Compound; Space group; expt.; Functional; Result
NiB; Pnma; NiB (Cmcm): melting point 1035 °C; r2SCAN; "average DOS within approximately ±0.2 eV of the Fermi level 0.366 states/eV per atom; T_m 1284 K"
W2MoSi6; Fmmm; -; PBE+rVV10L; V/N 13.6 Å3/atom